crystal  system  functional  remark  result
bare non-crystalline InGaZnO$_{4}$  surface Ga atom (bonded to 3 O, and to C of the adsorbate; 1.8 Å below the adsorbate-free surface's top heavy atom) beside intact adsorbed C2H4, adsorbed at a surface density of 0.86 × 10¹⁴ per cm²  PBEsol ΔSCF on r²SCAN+rVV10 geometries  its lab check passed, but had no case like this; one small patch, and a learned potential made the glass; its calibration, in a metal, may not carry over; a bond of the surface opens  Ga 2p3/2 XPS binding energy referred to the vacuum level of the surface before adsorption and calibrated to a single measured peak 1122.53 eV
GaN(10-10), with one NH2 on each top Ga and one H on each top N  surface Ga atom (bonded to 4 N; 2.7 Å below the surface's top heavy atom; one of 6 alike)  r²SCAN ΔSCF on r²SCAN+rVV10 geometries  its lab check passed, but had no case like this; its calibration, in a metal, may not carry over  Ga 2p3/2 ionization potential (IP, relative to vacuum, aligned to one experimental line) 1121.24 eV